* InGaS2, sheet, on the lattice of InGaSe2: HSE03 calculated minimum vertical band gap 2.244 eV
* ordered AlSe0.5S0.5 (space group P3m1): HSE06@PBE calculated minimum vertical band gap 3.167 eV